formula; method; remark; result
AlP0.9375Sb0.0625/In0.125Ga0.875P on GaAs(001); HSE06 with spin–orbit coupling; -; "electron barrier from the first layer into the second 0.400 eV; hole barrier from the first layer into the second -0.327 eV; theoretical first layer's gap 1.674 eV; theoretical second layer's gap 1.747 eV"
P42/mnm TiO2(100) on I41/a NbO2(100); r2SCAN+rVV10; -; "work of separation 1.13 J/m²; shortest distance across 1.97 Å; interface dipole 1.39 eV"
monoclinic Ni3Sn4 (001) grown on cubic YP (100); r2SCAN+rVV10; -; "work of separation 1.28 J/m²; shortest distance across 2.27 Å; contact potential 0.41 eV"
cubic Ca (111) contact to hexagonal BN (0001); r2SCAN+rVV10 with HSE06 band edges; this method failed a lab check: a barrier's change between two metals on one substrate; "electron barrier 1.37 eV; hole barrier 4.15 eV"
D019 Ti3Al (0001) grown on tetragonal Pd4S (100); r2SCAN+rVV10; -; "work of separation 5.09 J/m²; shortest distance across 2.51 Å; contact potential -0.54 eV"
P-4m2 AlInP2(100) [zincblende (110)] on F-43m CuBr(110); r2SCAN+rVV10 with HSE06 band edges; this method missed its lab check; "valence offset (film less substrate) 0.21 eV; conduction offset (film less substrate) 0.21 eV"
interface of K0.5Na0.5NbO3 with NaTaO3 on SrTiO3(001); a dielectric-dependent hybrid with spin–orbit coupling; -; "hole barrier from the first layer into the second 0.355 eV; theoretical first layer's gap 3.110 eV; theoretical second layer's gap 4.452 eV"
Ru (0001)/C54-type TiSi2 (010); r2SCAN+rVV10; this method failed its lab check; "work of separation 4.68 J/m²; work of adhesion (at most twice the metal's surface energy) 4.68 J/m²; contact angle 64 degrees"
Rh (111)/LiF (001); r2SCAN+rVV10; this method failed a lab check: a work of adhesion's change between two substrates; "work of separation 0.45 J/m²; work of adhesion (at most twice the metal's surface energy) 0.45 J/m²; contact angle 146 degrees"
B1 NdSb (100) grown on cubic RbAu (100); r2SCAN+rVV10; -; "shortest distance across 2.81 Å; interface dipole -0.28 eV"
TiAl on O-terminated diamond(001); r2SCAN with HSE06 band edges; this method failed its lab check; "electron barrier 3.29 eV; hole barrier 2.01 eV"
orthorhombic SrH2 (001) grown on monoclinic Nb2O5 (001); r2SCAN+rVV10 with HSE06 band edges; -; "valence offset (film less substrate) 2.13 eV; conduction offset (film less substrate) 2.23 eV"
Ir (111)/BeAl2O4 (101); r2SCAN+rVV10; this method failed a lab check: a work of adhesion's change between two substrates; "work of separation 1.25 J/m²; work of adhesion (at most twice the metal's surface energy) 1.25 J/m²; contact angle 125 degrees"
ML MoSi2N4/Ta2Se interface; r2SCAN+rVV10 with HSE06 band edges; this method failed a lab check: a barrier's change between two contacts, against spectra; "electron barrier 0.254 eV; hole barrier 2.123 eV"
cubic FeCo (110) grown on orthorhombic perovskite YScO3 (001); r2SCAN+rVV10; this method failed a lab check: work of separation; work of separation 1.93 J/m²
WGe2 on InAs(001); r2SCAN with HSE06 band edges; "this method failed a lab check: a barrier's change between two contacts on one III–V crystal; this method failed a lab check: a barrier's change between two nitrides or other such compounds on Si or Ge"; "electron barrier -0.41 eV; hole barrier 0.66 eV"
InGaAs2 covered by amorphous La0.5Ta0.5O1.71N0.19; dielectric-dependent PBE0; "a learned potential made the glass; this method failed its lab check"; theoretical insulator gap 4.931 eV
PtGe/GaN (0001) contact; r2SCAN; -; interface energy 1.37 J/m²
cubic LaS (100) grown on cubic GaAs (110); r2SCAN+rVV10; -; "shortest distance across 2.87 Å; interface dipole -2.61 eV"
Os (0001)/diamond-type C (001); r2SCAN+rVV10 with HSE06 band edges; -; electron barrier 4.56 eV
Fm-3m HfO2(111) on P63/mmc WS2(0001); r2SCAN+rVV10 with HSE06 band edges; -; "valence offset (film less substrate) -2.12 eV; conduction offset (film less substrate) 1.80 eV"
4H-SiC covered by amorphous SiZnO3; r2SCAN; a learned potential made the glass; "insulator density 3.373 g/cm³; insulator's optical permittivity 2.612"
cubic HfRu (100) grown on cubic PrN (100); r2SCAN+rVV10; this method failed a lab check: work of separation; work of separation 2.20 J/m²
SnSe2/GeI2 vdW heterojunction; r2SCAN+rVV10 with HSE06 band edges; this method failed a lab check: barrier for holes; hole barrier from the lower sheet into the upper 0.210 eV
GaN covered by amorphous Lu0.8Si0.2O0.97N0.42; r2SCAN with hybrid band edges; a learned potential made the glass; hole barrier -0.315 eV
Ca/O-terminated diamond (001) contact; r2SCAN with HSE06 band edges; this method failed its lab check; "electron barrier 4.34 eV; hole barrier 0.96 eV"
δ-TaNi3 (001) grown on cubic ZrN (100); r2SCAN+rVV10; -; "work of separation 2.94 J/m²; shortest distance across 2.01 Å; contact potential 2.73 eV"
P4/mbm Ta3B2(110) on Pm-3m NbIr3(110); r2SCAN+rVV10; -; "work of separation 5.69 J/m²; shortest distance across 2.42 Å; contact potential 0.27 eV"
cubic InSb (110) grown on tetragonal PbTiO3 (100); r2SCAN+rVV10; -; "work of separation 0.42 J/m²; shortest distance across 2.13 Å; interface dipole 0.05 eV"
I-42d AgGaTe2(101) on P31c Si3N4(10-10); r2SCAN+rVV10 with HSE06 band edges; -; "valence offset (film less substrate) 1.35 eV; conduction offset (film less substrate) -3.73 eV"
crystalline MoTaC2–amorphous ZrO2 interface; r2SCAN; "a learned potential made the glass; this method failed its lab check"; effective work function 4.094 eV
PdTe/4H-SiC (000-1) contact; r2SCAN; -; interface energy 1.20 J/m²